According to DFT (LDA), zinc blende GaN co-doped with 4.17% Mg and 2.08% Nb on the cation sites (0 GPa, Ga$_{45}$Mg$_2$NbN$_{48}$ quasirandom supercell, single configuration) (remark: not checked against measurements) has a unit-cell parameter a of 4.473 angstrom.
According to DFT-r2SCAN, wurtzite GaN co-doped with Ca (8.33% of cation sites) and Ti (8.33% of cation sites) ((0001)-oriented film at +2% biaxial strain, single Ga$_{40}$Ca$_4$Ti$_4$N$_{48}$ special quasirandom structure) (remark: not checked against measurements) has a unit-cell parameter a of 3.311 angstrom and a c of 5.145 angstrom.
According to DFT (LDA), wurtzite GaN with La on 16.7% of the cation sites ((0001) film at -1% biaxial strain, one quasi-random Ga40La8N48 cell) (remark: not checked against measurements) has a unit-cell parameter a of 3.252 angstrom and a c of 5.322 angstrom.
At the DFT-r2SCAN level, Lu-substituted wurtzite GaN (4.17% cation-site substitution) (0 GPa, Ga$_{46}$Lu$_2$N$_{48}$ quasirandom supercell, single configuration) (remark: not checked against measurements) shows a unit-cell parameter a of 3.205 angstrom and a c of 5.204 angstrom.
At the RPBE level, Al$_5$W intermetallic (space group No. 182) shows an a-axis lattice constant of 4.9389 angstrom and a lattice constant c of 8.9398 angstrom.
At the r2SCAN+rVV10 level, polar orthorhombic (Pca21) HfO2 with Gd on 6.25% of the cation sites and compensating vacancies on 1.56% of the O sites ((001) film at +2% biaxial strain, one quasi-random Hf30Gd2O63 cell) (remark: not checked against measurements) shows a unit-cell parameter a of 5.356 angstrom, a b of 5.137 angstrom and a c of 5.018 angstrom.
According to DFT-r2SCAN, zinc-blende AlN co-doped with 4.17% Ti on the cation sublattice and 4.17% C on the anion sublattice (0 GPa, Al$_{46}$Ti$_2$C$_2$N$_{46}$ quasirandom supercell, single configuration) (remark: not checked against measurements) has a unit-cell parameter a of 4.388 angstrom.
At the DFT-PBEsol level, Er-substituted wurtzite GaN (41.7% cation-site substitution) (0 GPa, Ga$_{28}$Er$_{20}$N$_{48}$ quasirandom supercell, single configuration) (remark: not checked against measurements) shows a unit-cell parameter a of 3.437 angstrom and a c of 5.314 angstrom.
According to DFT-r2SCAN, wurtzite Al$_{0.67}$Sc$_{0.33}$N with substitutional Ca (2.08% of cations) and substitutional O (2.08% of anions) (0 GPa, Al$_{31}$Sc$_{16}$CaN$_{47}$O quasirandom supercell, single configuration) (remark: not checked against measurements) has a unit-cell parameter a of 3.280 angstrom and a c of 5.008 angstrom.
According to RPBE, Hf2Cd (space group I4/mmm) has an a-axis lattice constant of 3.121 angstrom and a lattice constant c of 13.997 angstrom. Experimentally, it has a = 3.27, c = 11.88 Å (MoSi2 type).
According to DFT-r2SCAN, layered hexagonal (held flat) AlN with Lu on 33.3% of the cation sites (clamped to the wurtzite phase's (0001) plane at 0% biaxial strain, one quasi-random Al32Lu16N48 cell) (remark: not checked against measurements) has a unit-cell parameter a of 3.316 angstrom and a c of 4.728 angstrom.
According to DFT-PBEsol, wz-Al$_{0.67}$Sc$_{0.33}$N containing substitutional C and O at anion-site fractions of 2.08% and 2.08%, respectively (0 GPa, Al$_{32}$Sc$_{16}$CN$_{46}$O quasirandom supercell, single configuration) (remark: not checked against measurements) has a unit-cell parameter a of 3.275 angstrom and a c of 4.958 angstrom.
According to DFT-PBEsol, Pb-doped Sr$_2$TiO$_4$ (Ruddlesden-Popper phase, 4 Sr replaced per 4 formula units) (lowest arrangement found, stress-free, space group P21/m, the ideal Ruddlesden-Popper cell's axes a ≤ b) (remark: not checked against measurements) has a cell parameter a of 3.888 angstrom, a lattice constant b of 4.000 angstrom, a lattice constant c of 12.517 angstrom, a unit-cell volume per formula unit (V/Z) of 96.96 Å^3, an average bond angle at the anions bridging octahedra of 173.2 ° and a maximum lattice angle deviation from 90° of 4.9 °.
At the r2SCAN+rVV10 level, Y-doped wurtzite ZnO with Y on 8.33% of cation sites and charge-compensating vacancies on 4.17% of cation sites (0 GPa, Zn$_{42}$Y$_4$O$_{48}$ quasirandom supercell, single configuration) (remark: not checked against measurements) shows a unit-cell parameter a of 3.232 angstrom and a c of 5.233 angstrom.
At the DFT (LDA) level, rock salt AlN with Zn on 2.08% of the cation sites and O on 2.08% of the anion sites (stress-free, one quasi-random Al47ZnN47O cell) (remark: not checked against measurements) shows a unit-cell parameter a of 4.016 angstrom.
At the DFT-PBEsol level, La-substituted wurtzite AlN (25% cation-site substitution) (0 GPa, Al$_{36}$La$_{12}$N$_{48}$ quasirandom supercell, single configuration) (remark: not checked against measurements) shows a unit-cell parameter a of 3.314 angstrom and a c of 5.271 angstrom.